First-principles data

- La2Hf2O7 [C2/m]: DFT-PBEsol formation energy -3.53 eV/atom
- CaZrN2 [P4/nmm]: MACE-MPA-0 (machine-learned potential) formation energy -1.36 eV/atom
- Sc4Ir2Zn [R-3m]: PET-OMAD-S (machine-learned potential) formation energy -0.73 eV/atom
- Hf4InGe [Cmmm]: hybrid DFT (HSE06) (remark: doubtful: it includes the strain energy of another functional's geometry) formation energy -0.28 eV/atom